{"formula": "monoclinic TaNb₅C₃", "sg": "Cm", "xc": "r2SCAN", "volume per atom [A^3/atom]": 14}